Simulation summary

Calculations on diffusion of the interstitial B along the Σ7 (321)[-111] symmetric tilt grain boundary in CsCl-type RuAl with RPBE (remark: not checked against measurements) yield an energy of the defect at the boundary minus that of the same defect in bulk RuAl of -1.31 eV.